DFT results

At the RPBE//r2SCAN+rVV10 level, an inhibitor layer of thiophene (bound by thiophene → C4H4S*) on clean (110) facet of W (supercell area of 1.48 nm²) (remark: r2SCAN+rVV10 missed its lab check on layers' densities and losses) shows a maximum coverage before sites run out or added molecules gain over 2.0 eV less than the first of 2.7 molecules per nm². At the r2SCAN level, nitrogen interstitial at the Σ5 (310)[001] symmetric tilt GB in RhAl (CsCl structure type) (most stable site, solute coverage of 1 atom per 0.84 nm²) shows a distance from the N solute to the nearest Al atom of 1.82 Å, a distance from the N solute to the nearest Rh atom of 2.21 Å, an atoms-in-molecules (AIM) charge of the N solute atom of -2.02 e and a site volume of the N solute from Voronoi tessellation of 10.6 Å³. At the r2SCAN+rVV10 level, two-layer PtSe$_2$ with antiparallel alignment and atomic planes ordered AbC AcB from bottom to top (stacking read from the bottom up, capitals denote anions, electrostatically doped in a symmetric double-gate geometry, carrier temperature 300 K, ions clamped) (remark: not checked against measurements; rough if the carriers fill a light pocket) shows a μ − E$_{VBM}$ at an areal hole density of 3×10¹³ cm⁻² of 11 meV, a μ − E$_{VBM}$ at an areal hole density of 1×10¹³ cm⁻² of 45 meV, a μ − E$_{VBM}$ at an areal hole density of 0.3×10¹³ cm⁻² of 78 meV, an electron chemical potential referenced to the conduction band minimum (CBM) at n$_{2D}$ = 0.3×10¹³ cm⁻² of -52 meV, an electron chemical potential referenced to the conduction band minimum (CBM) at n$_{2D}$ = 1×10¹³ cm⁻² of -15 meV and an electron chemical potential referenced to the conduction band minimum (CBM) at n$_{2D}$ = 3×10¹³ cm⁻² of 29 meV. At the HSE06 on r2SCAN+rVV10 geometries level, perovskite LaAlO3 ((110) film at 0% biaxial strain, space group R-3c) (remark: not checked against measurements; its symmetry isn't settled) shows a calculated band gap of 5.3 eV. At the r2SCAN level, C on Si's site in W5Si3 (I4/mcm) (the 4a Si site) shows a ΔV$_{rel}$, 192-site supercell of -4.0 Å³, a separation between the defect atom and its nearest Si neighbour of 1.97 Å, a C defect-atom offset from the site center, Δr of 0.64 Å and a QTAIM charge of the C defect atom of -1.72 e. According to optB88-vdW//r2SCAN+rVV10, the reaction Hf(NMe2)4 → Hf(NMe2)3* + NMe2* (Hf(NMe2)4 = tetrakis(dimethylamido)hafnium) on bare TiN(100) (1.16 nm² cell) (remark: not checked against measurements) has a reaction energy with the products still adsorbed, referenced to the separated reactants of -2.18 eV. At the r2SCAN on r2SCAN+rVV10 geometries level, a surface Mo atom (bonded to 10 Mo, and to Si of the adsorbate; level with the adsorbate-free surface's top heavy atom) beside the adsorbed product of the step SiMe3(NMe2) → SiMe3* + NMe2* on uncovered (110) face of molybdenum (adsorbed at an areal density of 0.89/nm²) (remark: the product may have lower forms) shows a ground-state QTAIM charge of Mo of 0.02 e and an atoms-in-molecules (AIM) charge on Mo with the core vacancy present and its charge counted of -0.46 e. At the HSE06-D3(BJ)//r2SCAN+rVV10 level, the etch step *HfF4 + *O + HF(g) + H2O(g) → *HfF4-F + *O-H + H2O(g) (HF splitting its H-F bond over HfF4 and O, with H2O as the proton's relay) on fluorine-terminated m-HfO$_2$($\bar{1}$11) with a F surface density of 18.3 nm⁻² (seven-coordinate hafnium site, initial bond distances 1.96, 1.98, 2.22 Å to oxygen and 2.01, 2.05, 2.14, 2.34 Å to fluorine, 1.31 nm² cell) (remark: not checked against measurements; a barrierless path may exist; a better way to the gas may need less; a higher saddle may lie on the way; a lower path may exist; no saddle was found; other bonds change too; the surface is metastable, as it has a lower form) shows an E$_a$ from the initial state of the path of 2.47 eV. At the r2SCAN level, V_O in a monoclinic-HfO$_2$(010) stack between TiN(001) electrodes (site in the monoclinic-phase HfO$_2$ film with 4 Hf bonds, 9.5 Å from the electrode's outermost plane at interface 1, 9.4×10¹³ cm⁻²) (remark: one site in one model) shows a charge state of the defect when the electrode sets the Fermi level of 0.00 e, a number of electrons transferred from the defect to the electrode (Bader) of 0.00 and a minimum Hf–Hf separation across the vacancy of 3.35 Å. At the r2SCAN level, the coherent twin boundary with (111) as the twin plane in BN (F$\bar{4}$3m) (rotational twin, periodic images 36 Å apart) (remark: not checked against measurements; a shift away from the gap comes only from the repetition) shows a calculated decrease in band gap of -0.044 eV, a ΔE$_{VBM}$ (E$_{VBM}$ minus that of the perfect crystal) of 0.014 eV and a conduction band offset relative to the perfect crystal (positive upward) of 0.058 eV. According to LAK on r2SCAN geometries, a Zn atom (bonded to 5 O; 3.82 Å from the defect) at an O vacancy holding one H (charge +1; as H on metal; the missing O was bonded to 2 In, 1 Ga and 1 Zn; nearest metals Ga at 1.7 Å, In at 2.4 Å, Zn at 2.6 Å, In at 2.8 Å and Zn at 3.2 Å) in non-crystalline InGaZnO$_4$ (remark: such values missed their lab check; a learned potential made the glass) has a ⁶⁷Zn quadrupolar coupling constant C_Q of 42.0 MHz. At the r2SCAN+rVV10 level, initially unpassivated aluminum (110) surface with fluorine adsorbed to an areal density of 17.8 atoms/nm² (cell area 0.90 nm²) (remark: a rebuilt layer, which a real surface needn't reach) shows a mean Bader charge on the unmodified surface, lifted Al bonded to 6 added F of -0.07 e, an Al–Al distance prior to modification, averaged over the intact back bonds of a lifted surface Al that ends up bound to 6 added F of 2.820 Å and a ⟨d_Al–Al⟩ of intact back bonds on the modified surface (lifted surface Al bearing 6 added F) of 2.823 Å. According to r2SCAN, AlN in the flat-layer P6_3/mmc-type hexagonal structure (planarity imposed), with Ca on 33.3% and Ta on 16.7% of cation sites (stress-free, Al$_{24}$Ca$_{16}$Ta$_8$N$_{48}$ SQS supercell, one configuration) (remark: not checked against measurements) has a lattice parameter a of 3.651 Å and a unit-cell parameter c of 4.379 Å. According to optB88-vdW//r2SCAN+rVV10, an inhibitor layer of butanethiol (bound by BuSH + OH* → C4H9S* + H2O) on native oxide of molybdenum, modeled as amorphous MoO$_3$ with 4.1 OH per nm² (supercell area of 1.46 nm²) (remark: r2SCAN+rVV10 missed its lab check on layers' densities and losses; one patch of a glass that a learned potential made; this layer may not form) has a reaction energy per added molecule from 0 to 0.7 per nm² of -0.16 eV, a reaction energy per added molecule from 0.7 to 1.4 per nm² of -0.48 eV, a reaction energy per added molecule from 1.4 to 2 per nm² of -0.25 eV, a reaction energy per added molecule from 2 to 2.7 per nm² of -0.05 eV and a reaction energy per added molecule from 2.7 to 3.4 per nm² of -0.75 eV. According to RPBE-D3//r2SCAN+rVV10, Nb(NtBu)(NEt2)3 adsorbed on α-cristobalite SiO2(101) with 4.9 single silanols per nm² (adsorbed without dissociation, 0.61/nm²) (remark: the same calculation in r2SCAN+rVV10 missed its lab check; at best metastable, as a reacted form is lower in r2SCAN+rVV10) has an adsorption energy, defined as E(adsorbate/surface) − E(surface) − E(free adsorbate) of -1.10 eV. At the PBE0-D3(BJ)//ωB97X-D3(BJ) level, gaseous Si(nPr)(OMe)2 (name: dimethoxo(propyl)silicon) (remark: not checked against measurements) shows a vertical ionization potential of 7.14 eV, an IP_ad of 5.82 eV, an EA_vert of 0.29 eV, an EA_ad of 1.07 eV and a first VDE of the corresponding monoanion of 1.79 eV. At the r2SCAN+rVV10 level, an Zn adatom on suspended graphene containing a divacancy (DV) (as adsorbed, periodic sheet model with 70 atoms) shows a work function on the adatom side of the sheet of 4.53 eV. According to ωB97M-V//ωB97X-D3(BJ), the gas-phase dissociation MoCl4(NCMe)2⁻ → MoCl3(NCMe)2 + Cl⁻ (NCMe: acetonitrile) (remark: not checked against measurements) has a dissociation energy at 0 K of 1.88 eV. According to transition-state theory on optB88-vdW//r2SCAN+rVV10, HfI4 adsorbed on a full inhibitor layer of butanal (bound by butanal → C4H8O*; 0.9 per nm²) on amorphous Si$_3$N$_4$ with surface densities of 4.3 NH$_2$ and 4.3 NH per nm² (supercell area of 1.16 nm²) (remark: not checked against measurements; one patch of a glass that a learned potential made; the slab has a lower form; with estimated vibrations) has a k$_B$ T² d ln k$_{des}$/dT for molecular desorption at 250 °C of 1.74 eV, a log10 k$_{des}$ (k$_{des}$ in s⁻¹) for desorption of the intact molecule at 150 °C of -1.4, a log10 k$_{des}$ (k$_{des}$ in s⁻¹) for desorption of the intact molecule at 250 °C of 2.6 and a log10 k$_{des}$ (k$_{des}$ in s⁻¹) for desorption of the intact molecule at 350 °C of 5.3. At the HSE06 (relaxed in HSE06) level, V_O in a-In-Zn-O (In:Zn = 1:3) (153-atom model no. 7, E$_F$ = E$_{CBM}$, chemical potential from ½O$_2$) (remark: a learned potential made the glass; not checked against measurements) shows an E$_f$ at the most stable site (q = +2) of 1.19 eV and an E$_f$ at the most stable site (q = 0) of 1.82 eV. At the binary-encounter-Bethe (BEB) theory on Hartree-Fock orbitals with an ωB97M-V threshold level, gaseous CuCp(SMe2) (name: (cyclopentadienyl)(dimethyl sulfide)copper) (remark: not checked against measurements; its ionization threshold is unsure; Hartree-Fock's electronic state may differ from DFT's) shows a maximum total electron ionization cross section σ$_{max}$ of 22.4 Å² and a position of the maximum in the electron ionisation cross-section of 82 eV. At the r2SCAN+rVV10 level, TaCl$_5$ at the mono-H-terminated Si(110) surface, one H per topmost Si (adsorbed without dissociation, 0.80/nm²) shows a minimum Ta-H distance between adsorbate Ta and surface H of 2.49 Å and a maximum adsorption-induced Ta–Cl bond length change of 0.042 Å. At the HSE06 level, a vacant gallium site complexed with germanium replacing gallium in GaN (charge -1, spin 1/2, about Cs symmetry, nucleus: Ga with 4 N at 1.92 to 1.97 Å, 1.92 Å from the atom with the most spin) shows a ⁶⁹Ga quadrupole coupling constant of 14.1 MHz, an asymmetry parameter η of 0.04, a local spin population from Voronoi analysis of -0.004 electrons, a spin-up minus spin-down s occupation in the atom's PAW sphere of -0.006 electrons, a p contribution to the site's PAW-sphere spin magnetisation of -0.011 electrons and a d contribution to the site's PAW-sphere spin magnetisation of 0.009 electrons. At the ωB97M-V/C-PCM//B3LYP-D4 level, Ge-H bond oxidation by H$_2$O$_2$ in water (SiGe cluster model Ge(SiH$_3$)(OH)$_2$-H) (+3 explicit H2O, 1 M etchant, 1-step oxidation) (remark: this method missed its lab check; B3LYP-D4 and ωB97M-V disagree, so the saddle may be misplaced; probably too high, as this functional overestimates saddles with a long O-O bond; ωB97M-V's barriers for Ge and SiGe are far above those from measured etch rates) shows a ΔG‡(25 °C, largest rise from reactants or any earlier minimum) of 159.2 kJ mol⁻¹ and a log10 of the reaction rate per bond in 1/s from the Eyring equation at 25 °C with 1 M etchant of -15.1.